Computed values

Calculations on the (Sr_La + H_i) complex in hexagonal La2O3 with hybrid DFT (HSE06) yield a metastable charge-state transition level (0/1-) referenced to the VBM of 5.20 eV, a metastable charge-state transition level (0/1-) under the CBM of 0.10 eV, a metastable charge-state transition level (1-/2-) referenced to the VBM of 1.83 eV and a metastable charge-state transition level (1-/2-) under the CBM of 3.48 eV.
Calculations on the (H_i + H_i) complex in AlN with DFT (r2SCAN) yield a metastable charge-state transition level (2+/1+) referenced to the VBM of 2.97 eV, a metastable charge-state transition level (1+/0) referenced to the VBM of 0.35 eV, a metastable charge-state transition level (0/1-) referenced to the VBM of 4.85 eV and a metastable charge-state transition level (1-/2-) referenced to the VBM of 2.37 eV.